At the PBE level, the (100) surface of NbAs2 [C2/m] (16.4 Å film) shows a mean distance to the nearest neighbour of 2.634 Å, a distance between the film's outermost nuclei of 14.79 Å and a shortest distance between two atoms of 2.505 Å. According to MACE-MPA-0 (machine-learned potential), the (100) surface of ZrO2 [P42/nmc] (10.9 Å film) has a surface energy of 0.8 J/m2. When ZrO2 (tetragonal, P42/nmc) is measured, the mean surface energy is 0.9 J/m² (nanostructure, surface enthalpy, nanocrystalline samples, area from XRD crystallite size, oxide melt solution calorimetry). At the PBEsol level, a 2D form of Ge2SSe shows a lattice constant a of 3.850 Å, a lattice constant b of 4.032 Å and a height between the outermost atoms of 2.483 Å. At the PBE level, SnGe2STe2 [Cm, no. 8] shows a formation energy of -0.2 eV/atom. At the GFN1-xTB (tight binding) level, NbWS4 [P-6m2, no. 187] shows a density of states within about 0.4 eV of the Fermi level of 0.493 states/eV per atom. At the r2SCAN level, MgZn3O4 [Cm, no. 8] shows a mean distance from Mg to its 4 nearest neighbours of 1.963 Å. At the PBE level, the (010) face of HfZrO4 [Pmmn, no. 59] (7.2-Å-thick slab) shows a surface energy of 0.9 J/m2. At the r2SCAN level, a neutral Ga-site vacancy (site 3 of 3) in In4Ga3AlN8 [Cm, no. 8] (32 atoms/cell) shows a theoretical widest gap near the Fermi level of 0.278 eV and a theoretical gap between filled and empty levels of 0.278 eV.